Simulation summary

Pt3Te8Ti (#164), neutral Ti antisite on the Pt site (Ti_Pt) (site 1 of 2), periodic cell with 36 atoms; optB88-vdW; near-Fermi-level density of states (DOS, window half-width ≈ 0.4 eV): 0.580 states/eV per atom
MgNiP (#194), B substituting for P (B_P), site fraction 1/8; TPSS; near-Fermi-level density of states (DOS, window half-width ≈ 0.4 eV): 0.449 states/eV per atom
Cu2Pd5Sb (#69), neutral Sb antisite on the Cu site (Sb_Cu) (site 1 of 2), 32-atom host supercell, chemical potentials taken from the elemental phases; OFR2 (remark: doubtful: it includes the strain energy of another functional's geometry); formation energy: -0.9 eV
xenotime-type AsO4Sc, (110) surface plane, d_slab = 9.5 Å; DFT (LDA); E_vac − E_VBM: 8.1 eV
GaNiV (#107), (110) surface plane, d_slab = 7.5 Å; vdW-DF3-opt1; near-Fermi-level density of states (DOS, window half-width ≈ 0.2 eV): 0.969 states/eV per atom
Al2Ga9In13Se24 (#143), distant dopant pair; HSE06+D3(BJ); theoretical largest energy gap near the Fermi level: 1.353 eV; theoretical highest occupied to lowest unoccupied eigenvalue gap: 1.353 eV
Ca2CdAs2 (Cmc21), (110) surface, 12.4 Å film; DFT-PBEsol; E_vac − E_VBM: 3.3 eV
GeInTe3 (#162); HSE06+D3(BJ); theoretical bandgap: 0.7 eV
SrAgCuSi2 (I-4m2), Zn substituting for Ag, 1 in 5; DFT (LDA) (remark: doubtful: it includes the strain energy of another functional's geometry); energy of substitution: -0.1 eV
CoO6RhSr (#149), neutral O interstitial (O_i), 27-atom host supercell, chemical potentials taken from the elemental phases; r2SCAN-L (remark: doubtful: it includes the strain energy of another functional's geometry); formation energy: 0.7 eV
WMoTe4 (Cmm2), sheet, 2 layers; MS1; harmonic average of the effective mass of holes over crystal directions: 0.474 m₀
AlO3Ti (#62); PBEsol+DMFT; largest persistent d-electron local moment in the paramagnet: 0.971 μ_B; largest equal-time local magnetic moment of any d shell: 1.320 μ_B
YPo (Fm-3m); DFT-HSE06; theoretical bandgap: 0.0 eV
NbWCo4 (F-43m); HISS; theoretical bandgap: 0.0 eV
IrPtSi (#216), (110) surface plane, d_slab = 6.0 Å; DFT-HSE06; work function: 5.4 eV
LaNiCu11 (P-1), neutral Ni-on-Cu antisite (next to 12 Cu, 1 La and 1 Ni), 26-atom cell, from the pure elements; DFT-r2SCAN; formation energy: 0.1 eV